DFT results

DFT-HSE06 gives interstitial O near the SiO2/4H-SiC interfaces on both polar faces (model 3) (1.0 Å into the amorphous SiO2 from interface 1, the Si face, (0001), of 4H-SiC against SiO2, bonded to 2 Si at charge 0, bonded to 2 Si at charge -2) (remark: one site in one model; its rebonding leaves an atom further out short of a bond; the defect moves or rebonds away from this site) a net spin moment of the cell at charge -1 of 1 μ_B, a d(O–Si), shortest bond of the O atom, q = -1 of 1.631 Å, an atomic charge of O in the intrinsic atomic orbital basis, charge state -1 of -0.89 e and a maximum Hirshfeld spin moment on a single atom (C), charge state -1 of 0.62 μ_B. HSE06+D3(BJ) gives S_O near the interface of monolayer MoS2 capped with amorphous HfO2 (site in the amorphous HfO2 film, 1.4 Å off interface 2, CN = 3 (Hf)) (remark: one site in one model) a net spin moment of the cell at charge +5 of 1 μ_B, a d(S–O), shortest bond of the S atom, q = +5 of 1.495 Å, an atomic charge of S in the intrinsic atomic orbital basis, charge state +5 of 1.20 e and a maximum Hirshfeld spin moment on a single atom (S), charge state +5 of 0.38 μ_B. DFT-HSE06 predicts that Si on Sn's site in free-standing monolayer SnO (remark: the same atoms are lower as another defect; such sites, shapes and spins missed their lab check) has a net spin magnetic moment (q = 0) of 0.0 μ_B, a Si–O bond length to the nearest neighbor (q = 0) of 1.59 Å, a Q_B(Si) at q = 0 of 3.28 e, a net spin magnetic moment (q = -1) of 1 μ_B, a Si–O bond length to the nearest neighbor (q = -1) of 1.60 Å and a Q_B(Si) at q = -1 of 3.29 e. DFT-HSE06 gives interstitial-type O defect near the boundary of non-crystalline HfO2 on non-crystalline SiO2 (a-HfO2, 1.3 Å from interface 1, bonding 3 Hf (charge +1) / 1 Hf + 1 Si (charge -2)) (remark: one site in one model; the defect moves or rebonds away from this site) a net spin moment of the cell at charge 0 of 0.00 μ_B, a d(O–Hf), shortest bond of the O atom, q = 0 of 2.028 Å and an atomic charge of O in the intrinsic atomic orbital basis, charge state 0 of -0.77 e. rev-vdW-DF2 on r2SCAN+rVV10 geometries predicts that one S atom on free-standing graphene with an N-substituted divacancy (4 rim atoms replaced) (at its landing site) (remark: the spin state depends on the k-mesh) has a total magnetic moment of 0.29 μ_B. DFT-HSE06 gives a near-interfacial V_Ge center in a GeO2-on-Ge(001) stack (7.9 Å into Ge from interface 1, 4-fold Ge-coordinated site) (remark: one site in one model) a net spin moment of the cell at charge 0 of 0.00 μ_B and a nearest Ge–Ge spacing across the vacancy for q = 0 of 3.12 Å. DFT-HSE06 gives a Si vacancy near the interface of nitrided SiO2 on Si0.75Ge0.25(110) strained to Si (at a depth of 8.5 Å in the Si0.75Ge0.25 from interface 1, with 3 Ge + 1 Si as nearest neighbors) (remark: one site in one model) a net spin moment of the cell at charge -2 of 0.00 μ_B and a minimum cross-vacancy Si-Ge distance, q = -2 of 3.01 Å. DFT-HSE06 predicts that H-decorated O vacancy near the interface of amorphous SiO2 on amorphous InGaZnO4 (at a depth of 5.6 Å in amorphous SiO2 from interface 2) (remark: one site in one model) has a net spin moment of the cell at charge 0 of 1 μ_B, a d(H–Si), shortest bond of the H atom, q = 0 of 1.442 Å, an atomic charge of H in the intrinsic atomic orbital basis, charge state 0 of -0.16 e and a maximum Hirshfeld spin moment on a single atom (Si), charge state 0 of 0.70 μ_B. DFT-HSE06 predicts that an Al dangling bond (backed by three N) with added OH near the interface of Si3N4 on the polar faces of Al0.25Ga0.75N (0.7 Å into the Al0.25Ga0.75N from interface 1, the metal face, (0001), of Al0.25Ga0.75N against Si3N4) (remark: one site in one model; its depth differs with its charge) has a net spin moment of the cell at charge 0 of 0.00 μ_B. RPBE-D3(0) on r2SCAN+rVV10 geometries predicts that one H atom on free-standing graphene with a divacancy (at the deepest site) (remark: bonds of the sheet break open) has a total magnetic moment of 1 μ_B. DFT-HSE06 predicts that HfO2/GaAs(110) interface with a nearby oxygen vacancy (d = 2.0 Å from interface 1 (upper GaAs(110)/a-HfO2 interface) into amorphous HfO2, coordinated by 3 Hf) (remark: one site in one model) has a net spin moment of the cell at charge +1 of 1 μ_B, a nearest Hf–Hf spacing across the vacancy for q = +1 of 3.55 Å and a maximum Hirshfeld spin moment on a single atom (Hf), charge state +1 of 0.29 μ_B. HSE06-D3(BJ) on r2SCAN+rVV10 geometries gives one B atom on free-standing monolayer 1H-MoS2 with O in place of one S of the upper face (binding site reached on arrival from beneath) (remark: bonds of the sheet break open) a total magnetic moment of 1 μ_B and a calculated band gap at Γ for a periodic sheet of 81 atoms of 1.60 eV.